DFT results

crystal, space group, functional, EFG V_zz (Pt) [×10²¹ V/m²], electric field gradient asymmetry η at the platinum nucleus
Pt2ZnAl, P4/mmm, r2SCAN, 13.8, 0.00